| Crystal | Case | Method | Remark | Result |
|---|---|---|---|---|
| gaseous BH2(NEtMe) | name: (ethylmethylamino)borane | B2GP-PLYP-D3(BJ)//ωB97X-D3(BJ) | - | vertical ionisation energy (VIE) 9.49 eV |
| gaseous VCl3I | name: trichloroiodovanadium | CCSD(T)//ωB97X-D3(BJ) | not checked against measurements; a large triples correction | vertical ionisation energy (VIE) 8.55 eV; adiabatic IE 8.56 eV; EA_adiab 3.84 eV |
| gaseous ZrCl4(PMe3) | name: tetrachloro(trimethylphosphine)zirconium | B2GP-PLYP-D3(BJ)//ωB97X-D3(BJ) | not checked against measurements | vertical ionisation energy (VIE) 9.35 eV; adiabatic IE 8.45 eV; vertical EA 0.75 eV; EA_adiab 1.21 eV; first VDE of the corresponding monoanion 1.56 eV |
| gaseous HfMeCl2 | name: dichloro(methyl)hafnium | PBE0-D3(BJ)//ωB97X-D3(BJ) | not checked against measurements | vertical ionisation energy (VIE) 7.67 eV; adiabatic IE 7.22 eV; vertical EA 0.91 eV; EA_adiab 0.92 eV; first VDE of the corresponding monoanion 1.02 eV |